First-principles data

| crystal | case | theory | remark | result |
|---|---|---|---|---|
| 4H polytype of SiC (P6₃mc) with sulfur substituted for 2.78% of its silicon atoms (1.3×10²¹ dopants per cm³) | periodic array of neutral dopants, site beside 4 C (hexagonal), at the undoped r2SCAN lattice, third-lowest competing form, moved to the site beside 4 C (quasi-cubic), site symmetry 3m | r²SCAN | not checked against measurements | energy relative to the preferred form with site symmetry m 0.51 eV; average S nearest-neighbor distance 1.981 Å; smallest interatomic separation between S and its nearest neighbors (NN) 1.882 Å; max. S NN distance 2.014 Å; displacement of the S atom from its ideal lattice site 0.01 Å |
| selenium-doped SnO2 (P42/mnm) with [Se_O] = 5.7×10²⁰ cm⁻³ (1.04% of that sublattice) | periodic array of neutral dopants, at the undoped r2SCAN lattice, a competing form, site symmetry mm2 | r²SCAN | not checked against measurements | energy relative to the preferred form with site symmetry m 0.18 eV; average Se nearest-neighbor distance 2.373 Å; smallest interatomic separation between Se and its nearest neighbors (NN) 2.344 Å; max. Se NN distance 2.387 Å; displacement of the Se atom from its ideal lattice site 0.09 Å |